DFT results

1. Y2ZrO5 (Pnma), +1% uniaxial strain along [001]: DFT (PBEsol) V/N 14 A^3/atom